{"formula": "bare NiSi (010) substrate (Pnma axes, b < a, c)", "case": "surface Ni atom (bonded to 5 Si, and to N of the adsorbate; 1.7 Å below the adsorbate-free surface's top heavy atom) beside reacted NO (split into N (on Ni and Si) and O (on Si)), θ = 0.89 nm⁻²", "xc": "r2SCAN+rVV10", "remark": "the thin slab distorts; the surface is metastable, as it has a lower form; other products may be lower", "minimum bond distance r_min(Ni–Si) [angstrom]": 2.24, "length of the longest nickel–silicon bond [angstrom]": 2.33, "r(Ni_surf–N_ads) [angstrom]": 2.24}